Calculated properties

Formula & Symmetry & Case & Functional & Result & experiment \\
\hline
Pb$_2$TeBr$_2$ & R-3m & - & rVV10 & wavenumber of the lowest-lying optical phonon at the Brillouin zone centre (negative if imaginary) 40.31 1/cm & - \\
ordered RbAl$_{0.25}$Ga$_{0.75}$Si$_{0.5}$Ge$_{0.5}$ & Imm2 & +2.4% [001] uniaxial strain & DFT (PBEsol) & wavenumber of the lowest-lying optical phonon at the Brillouin zone centre (negative if imaginary) 44.07 1/cm & - \\
ordered Mg$_{0.2}$Zn$_{0.8}$S$_{0.6}$Te$_{0.4}$ & Imm2 & using the CdZn$_4$S$_3$Te$_2$ cell parameters & DFT (PBEsol) & wavenumber of the lowest-lying optical phonon at the Brillouin zone centre (negative if imaginary) 39.19 1/cm & - \\
InN & F-43m & -4.5% biaxial strain in the (110) plane & PBEsol+D3(BJ) & wavenumber of the lowest-lying optical phonon at the Brillouin zone centre (negative if imaginary) 486.8 1/cm & - \\
zinc metasilicate & R3c & - & r2SCAN+D3(BJ)-ATM & wavenumber of the lowest-lying optical phonon at the Brillouin zone centre (negative if imaginary) 100.5 1/cm; one-third of the trace of the high-frequency dielectric tensor 3.716; directionally averaged long-wavelength refractive index 1.928; extraordinary minus ordinary refractive index -0.026 & ZnSiO3 (amorphous): refractive index = 1.65 (at 589 nm) \\
GaCsSe$_2$ & C2/c & - & DFT (PBEsol) & wavenumber of the lowest-lying optical phonon at the Brillouin zone centre (negative if imaginary) 24.79 1/cm; one-third of the trace of the high-frequency dielectric tensor 4.584; directionally averaged long-wavelength refractive index 2.141 & - \\
Al$_2$Ga$_3$BP$_6$ & P3m1 & - & hybrid DFT (HSE06) & wavenumber of the lowest-lying optical phonon at the Brillouin zone centre (negative if imaginary) 57.83 1/cm & - \\
silicon(IV) oxide & P2$_1$/c & - & r2SCAN+D3(BJ)-ATM & wavenumber of the lowest-lying optical phonon at the Brillouin zone centre (negative if imaginary) 52.63 1/cm; one-third of the trace of the high-frequency dielectric tensor 2.269; directionally averaged long-wavelength refractive index 1.506 & SiO2 (amorphous): electronic permittivity = 2.25; SiO2 (quartz, P3121): refractive index = 1.553 (at 589.3 nm, 293 K) \\
silicon(IV) selenide & I-42d & - & DFT (r2SCAN) & wavenumber of the lowest-lying optical phonon at the Brillouin zone centre (negative if imaginary) 71.56 1/cm; average lattice thermal conductivity at 300 K 6.796 W/m·K; in-plane (⊥ c) lattice thermal conductivity at 300 K 6.307 W/m·K; c-axis lattice thermal conductivity at 300 K 7.774 W/m·K; isotropic average of the lattice thermal conductivity tensor at 300 K in the absence of isotopic disorder 7.134 W/m·K & - \\
ordered Cs$_{0.2}$Rb$_{0.8}$Cl & Immm & - & DFT (r2SCAN) & wavenumber of the lowest-lying optical phonon at the Brillouin zone centre (negative if imaginary) 34.30 1/cm; one-third of the trace of the high-frequency dielectric tensor 2.262; directionally averaged long-wavelength refractive index 1.504 & - \\
L-Mg$_2$NF & - & under 20 GPa pressure & DFT (PBEsol) & wavenumber of the lowest-lying optical phonon at the Brillouin zone centre (negative if imaginary) 128.7 1/cm; average lattice thermal conductivity at 300 K 25.22 W/m·K; in-plane (⊥ c) lattice thermal conductivity at 300 K 29.98 W/m·K; c-axis lattice thermal conductivity at 300 K 15.70 W/m·K; isotropic average of the lattice thermal conductivity tensor at 300 K in the absence of isotopic disorder 26.18 W/m·K & - \\
AgEuSeF & P4/nmm & +3% [110] uniaxial strain & DFT (PBEsol) & wavenumber of the lowest-lying optical phonon at the Brillouin zone centre (negative if imaginary) 47.83 1/cm & - \\